r2SCAN on HSE06 geometries predicts that the Al–C complex (AlHf–CO) in ordered Hf0.5Zr0.5O2 (Pc, no. 7) (polar orthorhombic phase, Hf and Zr in alternate (001) planes, charge 0, spin 1/2, on the O site with 2 Hf and 1 Zr at a mean 2.11 Å, about C1 symmetry, nucleus: O with 2 Zr at 2.03 to 2.15 Å and 1 Hf at 2.07 Å, 2.74 Å from the atom with the most spin) has an oxygen-17 quadrupole coupling constant (QCC) of 1.29 MHz and a ∫(ρ↑ − ρ↓) dV over the atom's Voronoi cell of 0.031 electrons. r2SCAN with half a core hole predicts that an O atom (neighbours Ga at 1.86 Å (which has 4 O), Zn at 1.96 Å (4 O), In at 2.07 Å (5 O)) in non-crystalline In–Ga–Zn oxide with [In]:[Ga]:[Zn] = 4:1:1 (defect-free, quenched sample 7, 1 eV broadening, energy scale calibrated to ZnO's measured peak) (remark: such values missed their lab check; a learned potential made the glass) has an O K-edge onset energy (σ = 0.25 Mb) of 531.81 eV, an intensity-weighted mean energy of the O K-edge absorption (528–548 eV) of 538.96 eV, an O K-edge XAS peak position (1st of 2 peaks) of 537.6 eV and an energy position of oxygen K-edge XANES peak 2 of 2 of 544.5 eV. PBEsol on HSE06 geometries predicts that the S–Si complex (SGe–SiGe) in Ge (at the measured lattice, charge +1, spin 1/2, about Cs symmetry, nucleus: Ge with 3 Ge at 2.42 Å, with the most spin) has a ∫(ρ↑ − ρ↓) dV over the atom's Voronoi cell of 0.298 electrons. DD-PBE0 on HSE06 geometries predicts that the Sc–vacancy complex (ScGa–VN) in Ga1 N1 (charge -1, spin 1, about Cs symmetry) (remark: the ground state is unsure) has a total spin-up minus spin-down population of the Ga atoms of 0.93 electrons, a total spin-up minus spin-down population of the N atoms of 0.59 electrons and a total spin-up minus spin-down population of the Sc atoms of 0.48 electrons. r²SCAN gives one impact of a neutral 25 eV Ar atom on H/Si(100)-(2×1) at 1 ML, one H on every dimer atom, with 6.8 per nm² of the H exchanged for Cl (incident along the normal, on a line that passes 1.95 Å from Cl 1.9 Å above the top and 1.23 Å from Si 2.5 Å below the top, slab at 0 K, at the moment of the greatest force on the projectile) (remark: not checked against measurements; one trajectory, not a mean) a potential energy V (zero for the slab at rest with the projectile far away) of 14.06 eV. r2SCAN+rVV10 predicts that the reaction La-O + NH3 → La-NH2 + H-O of one molecule with one La-O bond in amorphous La2Hf2O7 (at one 2.43 Å bond picked for a low transition state, with the attacked La bonded to 5 O, and the leaving O to 1 Hf and 2 La at angles of 118° and 129° to the bond, with the molecule beside it, before it reacts) (remark: a learned potential made the glass; other bonds change too) has a distance of the departing oxygen atom from the attacked lanthanum atom of 2.55 Å, a distance between the attacked La and the N of the molecule of 2.92 Å, a d(N_molecule–H_transferred) of 1.04 Å and a d(O_leaving–H_transferred) of 1.76 Å. PW6B95-D3(BJ)//ωB97X-D3(BJ) gives the reactant complex of the gas-phase abstraction Sc(acac)3 + CH3 → Sc(CH3C(O)CHC(CH2)O)(acac)2 + CH4 (doublet; acac: acetylacetonate) (remark: not checked against measurements) a H − H(separated reactants) at 298 K of -8.7 kJ mol⁻¹. r2SCAN+rVV10 gives the etch step (*N)SiF3 + HCl(g) → *NH + SiClF3(g) (HCl breaking the last Si-N back bond; once the site has reacted with 2 HF) on β-Si3N4(0001) surface with 6.0 OH groups and 6.0 NH groups per nm² (1.50 nm² cell) (remark: this method missed its lab check on barriers; a higher saddle may lie on the way; a proton is already shared or passed in the adsorbed state; other bonds change too; the reference surface relaxed to a lower form; the surface is metastable, as it has a lower form) an activation energy Ea with respect to the adsorbed reactant state of 1.51 eV. HSE06 on r2SCAN geometries predicts that an O atom (bonded to 1 In and 2 Ga; 3.25 Å from the defect) at an O vacancy holding one H (charge +1; as H on metal; the missing O was bonded to 3 In and 1 Ga; nearest metals Ga at 1.9 Å, In at 2.1 Å, In at 2.3 Å, In at 2.7 Å and In at 3.6 Å) in amorphous In-Ga oxide (In:Ga = 1:2) (remark: such values missed their lab check; a learned potential made the glass) has a ¹⁷O NMR quadrupolar coupling parameter C_Q of 4.65 MHz. r2SCAN+rVV10 predicts that a Nb-for-Al substitution (NbAl) in ordered Ga0.5Al0.5Sb (P-4m2, no. 115) (an ordered alloy) (remark: the spin is unsure) has an unpaired electron count at charge +1 of 1, an unpaired electron count at charge 0 of 2, a Nb site-projected magnetic moment inside the PAW augmentation sphere, defect charge +1 of 0.78 Bohr magnetons and a Nb site-projected magnetic moment inside the PAW augmentation sphere, defect charge 0 of 1.37 Bohr magnetons. optB86b-vdW predicts that a bilayer of GaSe-type Ga2SeTe (Se-Ga-Ga-Te from the bottom) on SnSe2 in AbC BaaB stacking (sites lettered from the bottom, anions in capitals, strained to a common lattice) (remark: not checked against measurements; rough, as the gap is nearly or fully closed) has a valence-band maximum (VBM) vs. vacuum above the slab of -5.031 eV and an E_CBM w.r.t. the vacuum above the top surface of -5.012 eV. DD-PBE0 on HSE06 geometries gives the La–Ti complex (LaZr–TiZr) in baddeleyite (ZrO2) (charge 0, spin 1/2, about C1 symmetry, nucleus: O with 1 O at 2.16 Å and 3 Zr at 2.16 to 2.20 Å, with the most spin) (remark: a lower, rearranged state exists) an a_iso(¹⁷O) of -59.0 MHz, a ¹⁷O anisotropic HFCC A_aniso (A∥ = A_iso + 2A_aniso) of -99.0 MHz, an oxygen-17 quadrupole coupling constant (QCC) of -9.44 MHz and a ∫(ρ↑ − ρ↓) dV over the atom's Voronoi cell of 0.617 electrons.